Simulation summary

According to MACE-MPA-0 (machine-learned potential), SrCaHf2O6 (P4/mmm, #123) has a wavenumber of the lowest-lying optical phonon at the Brillouin zone centre (negative if imaginary) of -185.4 1/cm.

According to DFT (PBEsol), Cu2SeTe (P-6m2, #187) (+1.6% axial strain along [0001] at fixed cross-section) has a wavenumber of the lowest-lying optical phonon at the Brillouin zone centre (negative if imaginary) of 87.82 1/cm.